With Boltzmann equation in PBEsol, we obtain for delafossite CuScO2 in No. 166 (temperature: 300) a PBEsol-BTE ⟨κ_lat⟩ at 300 K of 13.62 W/m·K, a smallest principal value of the PBEsol BTE lattice thermal conductivity tensor at 300 K of 12.90 W/m·K, a ratio of highest to lowest directional lattice thermal conductivity at 300 K from the Boltzmann transport equation with PBEsol of 1.17, a mean relative phonon linewidth at 300 K (BTE, PBEsol) of 3.31 % and a coherence fraction κ_C/κ_L at 300 K (PBEsol, BTE) of 1.26 %.